DFT results

[LDA] Ag2 Bi1 O6 P1 (space group #146), +1.2% uniaxial strain along [0001]: volume = 12.1 Å^3/atom
[PBE+D3(BJ)] Se1 Te1 (space group #154), -1.6% biaxial strain in the (0001) plane: lattice strain Δd/d_0 of the (0001) planes = 1.168 %